First-principles data

[rev-vdW-DF2] CHCHCHCHCC/t-WSi2(112) (Si-terminated) (remark: the surface itself rearranges): net Bader charge on the adsorbate = -3.06 e, work function change on adsorption (one adsorbate per 1.24 nm²) = -0.28 eV, highest harmonic wavenumber of the adsorbate = 3078 cm-1